Computed values

crystal; space group; system; theory; remark; result
WC; P-6m2; randomly placed Ru atoms on W sites, 11.8 per 100 lattice sites, or 24% of the W sites; PBEsol; -; "density ρ 14.5 g/cm3; ΔV/V_0 vs. the defect-free crystal with equal site count (uncertainty ≥ 0.5 percentage points) -1.6 %"
solid BNH3F3; -; molecular crystal, space group Pbca, 8 formula units per primitive cell; rev-vdW-DF2; -; "density ρ 1.938 g/cm3; length of the shortest crystallographic axis 7.918 Å; intermediate lattice parameter 7.964 Å; length of the longest crystallographic axis 9.224 Å; lowest Γ-point optical phonon wavenumber 53 cm^-1"
Hf0.5Zr0.5O2 in the monoclinic P21/c phase, Sc substituting on 6.25% of cation sites and H on 3.12% of anion sites; -; stress-free, one quasi-random Hf15Zr15Sc2O62H2 cell; r2SCAN+rVV10; -; "density ρ 7.696 g/cm3; effective phonon frequency of the polar modes 360 cm^-1"
YAl; Cmcm; antisite disorder, long-range order parameter 0.75, where 1 is ordered and 0 random; PBEsol; "even the perfect host changes shape in PBEsol, so it may not keep this structure; the lattice partly rebuilt itself on relaxing; a cell changed shape, which a film might not allow"; "density ρ 4.05 g/cm3; ΔV/V_0 vs. the defect-free crystal with equal site count (uncertainty ≥ 0.5 percentage points) -3.7 %"
solid Yb(C12H26N5)(C5H5)2 (C12H26N5 has SMILES CC(C)N=C(N=C(N(C)C)N(C)C)[N-]C(C)C); -; molecular crystal, space group P-1, 2 formula units per primitive cell; rev-vdW-DF2; -; density ρ 1.612 g/cm3
solid Fe(C12H20P)2 (C12H20P has SMILES CCc1[p-]c(CC)c(CC)c1CC); -; molecular crystal, space group C2/c, 4 formula units per primitive cell; rev-vdW-DF2; -; "density ρ 1.294 g/cm3; lattice parameter (unique axis) 8.894 Å"
solid Cr2(C11H19N2)4 (C11H19N2 has SMILES CC(C)(C)c1cc(C(C)(C)C)[n-]n1); -; molecular crystal, space group P2/c, 4 formula units per primitive cell; rev-vdW-DF2; the crystal's bond lengths may be wrong, to judge by measurements; "density ρ 1.148 g/cm3; lattice parameter (unique axis) 11.489 Å"
amorphous Ti54Al36C10; -; melt-quenched; PBEsol; "some light atoms bonded to each other; a learned potential made the glass"; density (ρ) 3.97 g/cm3
thulium-doped ZrO2 in the polar Pca2_1 phase, Tm on 6.25% of cation sites with compensating V_O on 1.56% of O sites; -; stress-free, one quasi-random Zr30Tm2O63 cell; r2SCAN+rVV10; -; "density ρ 6.195 g/cm3; effective phonon frequency of the polar modes 299 cm^-1"
Ru; P63/mmc; randomly placed Zn atoms on Ru sites, 6.2 per 100 lattice sites; PBEsol; -; "density ρ 12.4 g/cm3; ΔV/V_0 vs. the defect-free crystal with equal site count (uncertainty ≥ 0.5 percentage points) 0.1 %"
solid Al2(C6H14NO)2(tBu)4 (C6H14NO has SMILES CC(C)(C)NCC[O-]); -; molecular crystal, space group P21/c, 2 formula units per primitive cell, hypothetical packing copied from the Ga analogue; rev-vdW-DF2; -; "density ρ 1.032 g/cm3; lattice parameter (unique axis) 17.041 Å"
cation-codoped polar orthorhombic Hf0.5Zr0.5O2 containing Mg (6.25% of cation sites) and Nb (12.5% of cation sites); -; stress-free, one quasi-random Hf13Zr13Nb4Mg2O64 cell; r2SCAN+rVV10; -; "density ρ 7.765 g/cm3; effective phonon frequency of the polar modes 301 cm^-1"
Al; Fm-3m; randomly placed Ru atoms on Al sites, 12.0 per 100 lattice sites; PBEsol; -; "density ρ 3.91 g/cm3; ΔV/V_0 vs. the defect-free crystal with equal site count (uncertainty ≥ 0.5 percentage points) -6.0 %"
Cu; Fm-3m; randomly placed Ge atoms on Cu sites, 12.0 per 100 lattice sites; PBEsol; -; "density ρ 9.09 g/cm3; ΔV/V_0 vs. the defect-free crystal with equal site count (uncertainty ≥ 0.5 percentage points) 4.8 %"
amorphous Ta72Al18C10; -; melt-quenched; PBEsol; a learned potential made the glass; density (ρ) 13.9 g/cm3
Mo; Im-3m; randomly placed F atoms on Mo sites, 3.0 per 100 lattice sites; PBEsol; many defects may have changed form on relaxing; "density ρ 10.3 g/cm3; ΔV/V_0 vs. the defect-free crystal with equal site count (uncertainty ≥ 0.5 percentage points) -0.4 %"